DFT results

DFT-r2SCAN predicts that an O vacancy with added 2 H near the interface of amorphous HfO2 on amorphous In2O3 (0.6 Å into the amorphous In2O3 from interface 1) (remark: one site in one model; one charge is only metastable; the passivant doesn't stay bonded at the defect; includes a wider rearrangement of the stack; the same calculation in HSE06 missed its lab check) has a +4/+3 CTL referenced to the VBM of amorphous In<sub>2</sub>O<sub>3</sub> of 3.63 eV.